First-principles data

[PBEsol] Sc3ZnGa2 [P4/mmm], Hg substituting for Ga, 1 in 8: density of states within about 0.4 eV of the Fermi level = 0.626 states/eV per atom